Calculated properties

Within GGA-PBEsol, Ti4InSiC2 [P-6m2] is found to have a C33 of 296.5 GPa, a C44 of 117.6 GPa, a polycrystalline Poisson's ratio ν (Hill average) of 0.204, a longitudinal sound velocity vl (polycrystalline) of 7.523 km/s, a transverse sound velocity vt of the polycrystalline aggregate of 4.589 km/s and a Debye temperature from elastic constants of 631.8 K.
Within SevenNet-l3i5 (machine-learned potential), Rh2CoBi [I4/mmm, tetragonal] is found to have a B0 of 182 GPa.
Hf2TiSiO8 [P2/m] (at 9 GPa) was studied in rev-vdW-DF2, where its orientationally averaged effective hole mass (harmonic average) equals 1.824 m_e.
Within r2SCAN meta-GGA, Ta2TiGe3C6 [P3m1, trigonal] is found to have a density of states N(E) averaged over approximately EF ± 0.4 eV of 0.282 states/eV per atom.